First-principles data

At the r2SCAN+rVV10 level, Nb2NiS6 [C2/m, no. 12] shows a reflectance (λ = 450 nm) of 35 %, a reflectance (λ = 550 nm) of 36 %, a reflectance (λ = 633 nm) of 35 % and a reflectance (λ = 650 nm) of 35 %.
According to r2SCAN, Nb2MnSi3 [P6_3/mmc, no. 194] has a reflectance (λ = 450 nm) of 57 %, a reflectance (λ = 550 nm) of 51 %, a reflectance (λ = 633 nm) of 52 % and a reflectance (λ = 650 nm) of 53 %.
According to r2SCAN, La3RuPd2 [Cmmm, no. 65] has a reflectance (λ = 450 nm) of 51 %, a reflectance (λ = 550 nm) of 57 %, a reflectance (λ = 633 nm) of 58 % and a reflectance (λ = 650 nm) of 57 %.
At the r2SCAN level, Ca3Pd2Au4 [C2/m, no. 12] shows a reflectance (λ = 450 nm) of 49 %, a reflectance (λ = 550 nm) of 50 %, a reflectance (λ = 633 nm) of 53 % and a reflectance (λ = 650 nm) of 54 %.
According to r2SCAN, SrMg2Ge [P4/nmm, no. 129] has a reflectance (λ = 450 nm) of 56 %, a reflectance (λ = 550 nm) of 53 %, a reflectance (λ = 633 nm) of 44 % and a reflectance (λ = 650 nm) of 43 %.
At the r2SCAN level, Au3In2Ga2 [C2/m] shows a reflectance (λ = 450 nm) of 73 %, a reflectance (λ = 550 nm) of 71 %, a reflectance (λ = 633 nm) of 72 % and a reflectance (λ = 650 nm) of 71 %.
At the r2SCAN+U level, CaMn4O8 [R-3m, no. 166] shows a reflectance (λ = 450 nm) of 24 %, a reflectance (λ = 550 nm) of 17 %, a reflectance (λ = 633 nm) of 16 % and a reflectance (λ = 650 nm) of 17 %.
According to r2SCAN, TaMnFeGa [F-43m] has a reflectance (λ = 450 nm) of 50 %, a reflectance (λ = 550 nm) of 48 %, a reflectance (λ = 633 nm) of 48 % and a reflectance (λ = 650 nm) of 48 %.